r2SCAN run on MgIn5S8 in F-43m finished: G-modulus = 18 GPa, modulus of elasticity in tension = 49 GPa
r2SCAN+rVV10 run on NaCuTiS3 in Pnma finished: G-modulus = 26 GPa, modulus of elasticity in tension = 66 GPa
r2SCAN run on BaP3 in C2/m finished: G-modulus = 26 GPa, modulus of elasticity in tension = 66 GPa
r2SCAN run on HfTa2P in Cmcm finished: G-modulus = 108 GPa, modulus of elasticity in tension = 275 GPa
r2SCAN run on CaAu4Al2 in I4/mmm finished: G-modulus = 30 GPa, modulus of elasticity in tension = 82 GPa
r2SCAN run on Hf5In in P4/mmm finished: G-modulus = 58 GPa, modulus of elasticity in tension = 148 GPa
r2SCAN run on HfRh2Au in P4/mmm finished: G-modulus = 105 GPa, modulus of elasticity in tension = 272 GPa
r2SCAN run on Be2TeSe in I-42d finished: G-modulus = 49 GPa, modulus of elasticity in tension = 119 GPa
r2SCAN run on BaZnSb2 in Pnma finished: G-modulus = 22 GPa, modulus of elasticity in tension = 56 GPa
r2SCAN run on Zr4PbC3 in R-3m finished: G-modulus = 91 GPa, modulus of elasticity in tension = 229 GPa
r2SCAN run on Ti5Tl in R32 finished: G-modulus = 56 GPa, modulus of elasticity in tension = 145 GPa
r2SCAN run on Ca3PtIn3Ge2 in P-62m finished: G-modulus = 45 GPa, modulus of elasticity in tension = 110 GPa
r2SCAN run on Ba2GaGe in Amm2 finished: G-modulus = 19 GPa, modulus of elasticity in tension = 46 GPa
r2SCAN run on LiLu4Ge4 in Pnma finished: G-modulus = 52 GPa, modulus of elasticity in tension = 129 GPa
r2SCAN run on CaAcZn2 in Fm-3m finished: G-modulus = 24 GPa, modulus of elasticity in tension = 60 GPa
PBEsol run on Sc3SnB in Pm-3m finished: G-modulus = 73 GPa, modulus of elasticity in tension = 172 GPa
r2SCAN run on Ti3Cu2 in P4/nmm finished: G-modulus = 57 GPa, modulus of elasticity in tension = 151 GPa
r2SCAN run on kesterite-type copper magnesium tin selenide finished: G-modulus = 23 GPa, modulus of elasticity in tension = 60 GPa
PBEsol run on GeMoO4 in C2/m finished: G-modulus = 123 GPa, modulus of elasticity in tension = 317 GPa
r2SCAN+D4 run on Zr5Ge2Te4 in R-3m finished: G-modulus = 33 GPa, modulus of elasticity in tension = 83 GPa
r2SCAN+rVV10 run on Ca3Ga11 in Immm finished: G-modulus = 18 GPa, modulus of elasticity in tension = 49 GPa
r2SCAN+rVV10 run on cubic dysprosium oxide finished: G-modulus = 67 GPa, modulus of elasticity in tension = 177 GPa [measured: shear modulus = 64.4 GPa (Mn2O3 type, polycrystal, 298 K, resonance), Young's modulus = 160 GPa (ceramic)]
r2SCAN+U run on Sc4GeTe4 in C2/m finished: G-modulus = 34 GPa, modulus of elasticity in tension = 83 GPa
r2SCAN run on In2GaS4 in Fd-3m finished: G-modulus = 20.4 GPa, modulus of elasticity in tension = 55.8 GPa
r2SCAN run on VPtB in Cmcm finished: G-modulus = 96 GPa, modulus of elasticity in tension = 257 GPa
r2SCAN+rVV10 run on Li5Sn2 in R-3m finished: G-modulus = 27 GPa, modulus of elasticity in tension = 63 GPa
r2SCAN run on Ruddlesden–Popper Sr3V2O7 in I4/mmm finished: G-modulus = 87 GPa, modulus of elasticity in tension = 221 GPa
r2SCAN+U run on K2NaMnO4 in Fddd finished: G-modulus = 23 GPa, modulus of elasticity in tension = 60 GPa
r2SCAN+rVV10 run on Rb2Li2GeO4 in P-1 finished: G-modulus = 26 GPa, modulus of elasticity in tension = 66 GPa
r2SCAN+rVV10 run on Ti4GaSn in P-6m2 finished: G-modulus = 72 GPa, modulus of elasticity in tension = 180 GPa
r2SCAN run on Y2Co3Ga9 in Cmcm finished: G-modulus = 76 GPa, modulus of elasticity in tension = 188 GPa
r2SCAN+rVV10 run on Na2PtTe2 in Cmc21 finished: G-modulus = 10 GPa, modulus of elasticity in tension = 28 GPa